When the TiB2(0001)/w-Ga0.67Sc0.33N(0001)/TiB2(0001) junction in short circuit with Ti termination of both electrodes (8 cation planes thick, ordered alloy with zigzag chains of the rarer cation, AlB2-type TiB2 strained to fit the film, single domain, at the interface that the polarization points away from) is calculated with r2SCAN+rVV10 (remark: not checked against measurements; the electrode is strained by up to 5.3%; an interface reacted), the vertical distance between the outermost film cations and the electrode's surface plane is 2.44 Å, the first-layer buckling of the electrode is 0.07 Å, the QTAIM charge per unit area on the closer half of the electrode is 10.22 e/nm², the mean Bader charge on the outermost nitrogen atoms of the film is -1.68 e and the max. height of film N above the film's terminating cation layer is 1.17 Å.
When a wurtzite Al0.67Sc0.33N(0001) film sandwiched between two Mo(110) electrodes under short-circuit boundary conditions (8 cation planes thick, ordered alloy with zigzag chains of the rarer cation, bcc Mo strained to fit the film, single domain, with In in place of all the outermost cations at its top interface, polarized away from the top interface, at the interface that the polarization points toward) is calculated with r2SCAN+rVV10 (remark: not checked against measurements; an interface reacted), the vertical distance between the outermost film cations and the electrode's surface plane is 2.58 Å, the first-layer buckling of the electrode is 0.52 Å, the QTAIM charge per unit area on the closer half of the electrode is -3.13 e/nm², the mean Bader charge on the outermost nitrogen atoms of the film is -2.21 e and the max. height of film N above the film's terminating cation layer is -0.30 Å.
When an MFM capacitor at V = 0 (film: Pca21 HfO2 (001), both electrodes: W (110)) (8 cation planes thick, bcc W strained to fit the film, abrupt single-domain model, polarization counted from cubic fluorite, with 1/2 O added and 1/2 H added for each outermost cation at its top interface, polarized toward the top interface, at the interface that the polarization points away from) is calculated with r2SCAN+rVV10 (remark: not checked against measurements), the vertical distance between the outermost film cations and the electrode's surface plane is 2.79 Å, the first-layer buckling of the electrode is 0.24 Å, the QTAIM charge per unit area on the closer half of the electrode is 3.22 e/nm², the mean Bader charge on the outermost oxygen atoms of the film is -1.26 e and the max. height of film O above the film's terminating cation layer is 1.48 Å.
We ran r2SCAN+rVV10 on a shorted capacitor of polar (Pca21) ZrO2 (001) on Ti-ended TiN(111) and under Mo(110) (8 cation planes thick, rock-salt TiN and bcc Mo strained to fit the film, abrupt single-domain model, polarization counted from cubic fluorite, polarized toward the top interface, at the interface that the polarization points away from) (remark: not checked against measurements) and found that its vertical distance between the outermost film cations and the electrode's surface plane is 2.82 Å, its first-layer buckling of the electrode is 0.16 Å, its QTAIM charge per unit area on the closer half of the electrode is 6.06 e/nm², its mean Bader charge on the outermost oxygen atoms of the film is -1.41 e and its max. height of film O above the film's terminating cation layer is 1.68 Å.
When a shorted capacitor of tetragonal (P4mm) PbZr0.5Ti0.5O3 (001) between Au(001) electrodes (17 cation planes thick, ending in PbO, ordered alloy, fcc Au strained to fit the film, abrupt single-domain model, at the interface that the polarization points toward) is calculated with r2SCAN+rVV10 (remark: not checked against measurements), the vertical distance between the outermost film cations and the electrode's surface plane is 2.66 Å, the first-layer buckling of the electrode is 0.14 Å, the QTAIM charge per unit area on the closer half of the electrode is -1.67 e/nm², the mean Bader charge on the outermost oxygen atoms of the film is -1.22 e and the max. height of film O above the film's terminating cation layer is -0.27 Å.
When an MFM capacitor at V = 0 (film: Pca21 ZrO2 (001), both electrodes: W (110)) (8 cation planes thick, bcc W strained to fit the film, abrupt single-domain model, polarization counted from cubic fluorite, with 1/2 O removed and 1/2 N added for each outermost cation at its top interface, polarized toward the top interface, at the interface that the polarization points away from) is calculated with r2SCAN+rVV10 (remark: not checked against measurements), the vertical distance between the outermost film cations and the electrode's surface plane is 2.78 Å, the first-layer buckling of the electrode is 0.22 Å, the QTAIM charge per unit area on the closer half of the electrode is 2.99 e/nm², the mean Bader charge on the outermost oxygen atoms of the film is -1.26 e and the max. height of film O above the film's terminating cation layer is 1.39 Å.
When a shorted capacitor of polar (Pca21) Hf0.5Zr0.5O2 (111) between Ru(0001) electrodes (6 cation planes thick, ordered alloy, hcp Ru strained to fit the film, abrupt single-domain model, polarization counted from cubic fluorite, with Hf in place of all the outermost cations at its top interface, polarized toward the top interface, at the interface that the polarization points toward) is calculated with r2SCAN+rVV10 (remark: not checked against measurements), the vertical distance between the outermost film cations and the electrode's surface plane is 2.79 Å, the first-layer buckling of the electrode is 0.15 Å, the QTAIM charge per unit area on the closer half of the electrode is -0.77 e/nm², the mean Bader charge on the outermost oxygen atoms of the film is -1.27 e and the max. height of film O above the film's terminating cation layer is 0.78 Å.
We ran r2SCAN+rVV10 on the MoN(0001)/w-Al0.86Sc0.14N(0001)/MoN(0001) junction in short circuit with Mo termination of both electrodes (8 cation planes thick, ordered alloy with zigzag chains of the rarer cation, NiAs-type MoN strained to fit the film, abrupt single-domain model, at the interface that the polarization points away from) (remark: not checked against measurements) and found that its vertical distance between the outermost film cations and the electrode's surface plane is 2.59 Å, its first-layer buckling of the electrode is 0.14 Å, its QTAIM charge per unit area on the closer half of the electrode is 3.72 e/nm², its mean Bader charge on the outermost nitrogen atoms of the film is -2.09 e and its max. height of film N above the film's terminating cation layer is 0.86 Å.
When a zero-bias junction of w-Ga0.67Sc0.33N(0001) with Ru-terminated RuAl(001) on both sides (8 cation planes thick, ordered alloy with zigzag chains of the rarer cation, CsCl-type RuAl strained to fit the film, single domain, at the interface that the polarization points away from) is calculated with r2SCAN+rVV10 (remark: not checked against measurements; an interface reacted), the vertical distance between the outermost film cations and the electrode's surface plane is 2.44 Å, the first-layer buckling of the electrode is 0.21 Å, the QTAIM charge per unit area on the closer half of the electrode is 2.31 e/nm², the mean Bader charge on the outermost nitrogen atoms of the film is -1.51 e and the max. height of film N above the film's terminating cation layer is 0.78 Å.